Computed values

Crystal	System	Theory	Remark	⁶⁷Zn quadrupole coupling constant (C_Q) [MHz]
amorphous InGaZnO4 (cooled at 3 K/ps)	Zn atom (bonded to 4 O at 1.92 to 2.09 Å), defect-free, quenched sample 2	r²SCAN with semicore states	such values missed their lab check; a learned potential made the glass	23.5